## [WOCl2(OH)3]2- (solvent: water), S = 1/2 state in an octahedral environment
ωB97M-V/SMD//B3LYP-D4 with no outer waters results
intrinsic atomic orbital charge on W: 1.75 e
mean intrinsic atomic orbital charge per Cl ligand: -0.68 e
mean intrinsic atomic orbital charge per hydroxide ligand: -0.54 e
intrinsic atomic orbital charge on the oxo ligand: -0.79 e
intrinsic atomic orbital charge on the most positive H: 0.383 e
spin population on W: 0.98